First-principles data

Compound & Symmetry & Case & Method & Remark & Hole mass (harmonic mean over directions) [m_e] \\
\hline
C$_{10}$H$_6$Cl$_2$N$_2$S$_2$ & P-1 & pressure: 2 GPa & PBEsol+D3(BJ) & - & 5.257 \\
Ge$_4$SeTe$_3$ & Pm & - & r²SCAN & - & 0.132 \\
Cd$_3$BeS$_2$Te$_2$ & Pm & - & r²SCAN & - & 0.304 \\
C$_4$H$_{20}$B$_4$Cl$_2$N$_2$O$_6$ & P-1 & [010] axis strained uniaxially by +1.6% & rVV10 & doubtful & 6.023 \\